First-principles data

| compound | space group | system | method | remark | result |
|---|---|---|---|---|---|
| MgSbSe2I | C2/m | +0.8% uniaxial strain along [100] | PBEsol | - | V/N 27.0 Å^3/atom |
| Sn4HfS3Se7 | P3m1 | - | HSE06+D3(BJ) | - | theoretical electronic band gap 0.91 eV |
| ZrAuIn | P63mc | - | PBEsol | - | lowest optical-branch frequency at the BZ center (negative for an imaginary mode) 67.52 cm-1; 300 K lattice-scattering resistivity in the basal plane 37.40 μΩ cm; e-ph resistivity at 300 K (I ∥ c) 57.66 μΩ cm; electron-phonon coupling constant λ 0.183; mean free path l_e of conduction electrons at 300 K 11.54 nm |
| AlBN2 | P-4m2 | +1% isotropic strain within the (001) plane | LDA | - | V/N 8.0 Å^3/atom |
| YMg2Si2 | P4/mmm | - | WC | - | density of states N(E) averaged over approximately E_F ± 0.2 eV 0.359 states/eV per atom |
| InScAg2Br6 | R3 | - | PBEsol | - | θ_D^el 125.3 K |
| CsH2PO3S | Cm | - | MS0 | - | V/N 17.2 Å^3/atom |
| AgYO2 | P63/mmc | at a pressure of 4 GPa | PBEsol | - | theoretical smallest direct gap 2.970 eV |
| Al3Ga2O8 | C2/m | +2% biaxial strain in (010), no Poisson relaxation | HSE06 | - | density of states N(E) averaged over approximately E_F ± 0.4 eV 0.309 states/eV per atom; energy difference ΔE with respect to the unstrained lattice 10.37 meV/atom; mean biaxial stress (tension positive) 8.124 GPa |
| TlLa2MgN | P4/mmm | - | SevenNet-l3i5 (machine-learned potential) | without LO-TO splitting | highest Γ-point phonon frequency 366 cm-1 |
| SnPb6Si | P3m1 | - | r²SCAN | - | formation energy 0.26 eV/atom |
| Al2NP | R3m | constrained to the Ga2NP lattice | r²SCAN | - | avg. NN distance r_NN 2.060 Å; average distance from the Al site to its first coordination shell 2.148 Å |